hexagonal GaGeN2Ti4 (#187) by vdW-DF3-opt1 (remark: doubtful: it includes the strain energy of another functional's geometry) → formation energy -1.38 eV atom⁻¹
monoclinic Sn3Te10V2 (#12) by BLYP (remark: doubtful: it includes the strain energy of another functional's geometry) → formation energy -0.01 eV atom⁻¹